First-principles data

crystal & symmetry & system & method & remark & substitution energy [eV] \\
\hline
B20 NiSi & - & Rh_Si center, sublattice concentration 1/16 & PET-OMAD-S (machine-learned potential) & - & -2.0 \\
Al₃RhRu₃Ti & P4mm, tetragonal & Hf_Ti center, sublattice concentration 1/4 & r2SCAN+rVV10 & doubtful: it includes the strain energy of another functional's geometry & 0.3 \\